Calculated properties

Crystal; Symmetry; Method; Remark; Result
ScNaSnS4; Imma; AM05; doubtful: it includes the strain energy of another functional's geometry; ΔEf -1.17 eV/atom
Zr3Ni4Zn2; C2/m; PBEsol; -; average volume per atom 14.9 Å³ per atom